Simulation summary

Formula	Space group	Case	Theory	Remark	Result
SSeTe2Zn4	Cm	-3% uniaxial strain parallel to [010]	Stillinger-Weber (force field)	-	cell volume per atom 24.7 Å3/atom
AlZn3	C2/m	biaxial ε∥ = -1%, (010) plane	DFT-r2SCAN	doubtful: the k-mesh, or the interpolation on it, may be too coarse	strain energy 1.304 meV/atom; mean in-plane normal stress in the tension-positive convention -1.196 GPa